First-principles data

crystal & system & theory & remark & activation barrier (from the adsorbed state) [eV] & overall barrier (largest rise from any state to a later one, desorption included) [eV] \\
\hline
α-cristobalite SiO$_{2}$(101) with single silanols (one OH per surface Si) at 4.9 per nm² & reaction O-Co(EtCp)* + H2O → O-Co(OH)* + EtCpH (co-reactant's ligand exchange; following O-H* + Co(EtCp)2 → O-Co(EtCp)* + EtCpH; the grafted Co is bonded to one O and one OH of the surface), 1.63 nm² cell & RPBE//r²SCAN+rVV10 & r2SCAN+rVV10 missed its lab check on barriers; a spin crossing wasn't calculated; its electronic state is in doubt & 1.19 & 1.19 \\